PBEsol run on cubic YB6 in Pm-3m finished: atomic volume = 9.7 Å³ per atom
PBE+D3(BJ) run on GaScCl6 in R3 finished: atomic volume = 24.4 Å³ per atom
PBEsol run on MnGeO4 in Cmmm (remark: not the ground state) finished: net spin moment = 0.50 μ_B/atom
LDA run on cubic TaKO3 in Pm-3m (remark: without LO-TO splitting) finished: highest optical phonon frequency at Γ = 565 cm^-1 [measured: highest zone-centre phonon = 838 cm⁻¹ (cubic perovskite, 295 K, infrared reflectance)]
r2SCAN run on orthorhombic ZrHfO4 in Pmmn finished: heat of formation = -3.74 eV atom⁻¹
GFN1-xTB (tight binding) run on rhombohedral In5P4As in R3m, under biaxial strain of -1.5% in the (0001) plane finished: E_strained − E_unstrained = 4.348 meV/atom, average of the two in-plane principal stresses (tension taken as positive) = -1.737 GPa
HSE06 run on BiSbS3 in C2 finished: calculated smallest direct gap = 2.264 eV
GFN1-xTB (tight binding) run on rhombohedral AlGa4N5 in R3m (remark: without LO-TO splitting) finished: highest optical phonon frequency at Γ = 528 cm^-1
MACE-MPA-0 (machine-learned potential) run on cubic BiPb2ScO6 in Fm-3m finished: atomic volume = 14.7 Å³ per atom
PBEsol run on tetragonal BiCa4As in I4mm, pressurized to 0.5 GPa finished: wavenumber of the lowest-lying optical phonon at the Brillouin zone centre (negative if imaginary) = 71.29 cm^-1
PBE+D3(BJ)-ATM run on VS in Cmcm, on the lattice of VSe finished: maximum spin magnetic moment on a single atom = 2.127 Bohr magnetons
PET-OMat-S (machine-learned potential) run on La2LuAlO6 in C2/m, -2.4% uniaxial strain along [010] finished: atomic volume = 12.8 Å³ per atom
PBEsol run on MnCl2, 2D sheet, in the CoCl2 lattice finished: electron affinity (EA) = 4.84 eV
PBE0 run on α-NaOH, starting from the Cmcm structure finished: calculated smallest direct gap = 5.257 eV
PBE run on tetragonal TiPbO2S in P4/mmm finished: calculated smallest direct gap = 0.302 eV
PET-OMat-S (machine-learned potential) run on orthorhombic PtCoRuSi6 in Imm2 finished: Voigt–Reuss–Hill shear modulus = 55.48 GPa, E_VRH = 148.0 GPa
GW (G0W0@PBE) run on cubic CaCl2 in Fm-3m, +3% equibiaxial strain in (001), other strain components zero finished: calculated smallest direct gap = 7.735 eV [measured: unstrained CaCl2 (Pnnm): band gap = 10.5 eV (single crystal, XPS and quantum yield)]
r2SCAN+D4 run on tetragonal La2MgO4 in I4/mmm finished: directional harmonic mean hole mass ⟨1/mh*⟩⁻¹ = 1.766 m₀
r2SCAN+D3(BJ) run on trigonal PtSb2 in P-3m1 finished: density of states N(E) averaged over approximately EF ± 0.4 eV = 0.454 states/eV per atom
PBEsol run on tetragonal Cd2SiO4 in I-42d, in the Zn2SiO4 lattice finished: calculated smallest direct gap = 1.738 eV
PBEsol run on tetragonal Ti2ScRbO6 in I-42m finished: CBM effective mass = 1.28 m₀
PBEsol run on monoclinic W3Nb3C5 in Cm, under biaxial strain of -1.6% in the (001) plane finished: density of states N(E) averaged over approximately EF ± 0.4 eV = 0.432 states/eV per atom
PBEsol run on orthorhombic Ca2Rb2Cl5Br in Cmmm finished: bulk modulus B = 25 GPa
PET-OMat-S (machine-learned potential) run on GeSi2 in Cm, +0.8% uniaxial strain along [010] finished: E_strained − E_unstrained = 0.544 meV/atom, uniaxial stress (tension positive) = 0.940 GPa
PET-OMat-S+D3(BJ) (machine-learned potential) run on monoclinic InSc7N8 in P2/m, under biaxial strain of +1.5% in the (001) plane finished: atomic volume = 11.7 Å³ per atom
r2SCAN run on rhombohedral InF3 in R-3c finished: wavenumber of the lowest-lying optical phonon at the Brillouin zone centre (negative if imaginary) = 117.4 cm^-1, average ε∞ = 2.225, mean long-wavelength refractive index = 1.492, birefringence (ne − no) = 0.016 [measured: refractive index = 1.453 (at 589 nm, only one index listed)]
PBEsol run on cubic ZnLiN in P-43m finished: directional harmonic mean hole mass ⟨1/mh*⟩⁻¹ = 0.345 m₀
PBEsol run on monoclinic TiMgO3 in C2/m finished: calculated smallest direct gap = 2.825 eV [measured: TiMgO3 (R-3): band gap = 3.7 eV (298 K)]
PBE run on monoclinic Sn2Ni3Au2 in Cm, [010] axis strained uniaxially by -1.6% finished: atomic volume = 16.9 Å³ per atom
HSEsol run on rhombohedral Al4P3As in R3m, sheared by +4.5% between the [0001] and [11-20] axes finished: calculated bandgap = 1.79 eV
MACE-MPA-0 (machine-learned potential) run on In3Ga2AlN6 in Cm finished: wavenumber of the lowest-lying optical phonon at the Brillouin zone centre (negative if imaginary) = 82.52 cm^-1
LDA run on trigonal CdMgNF in P3m1, pressurized to 1.5 GPa (remark: doubtful; without LO-TO splitting) finished: highest optical phonon frequency at Γ = 575 cm^-1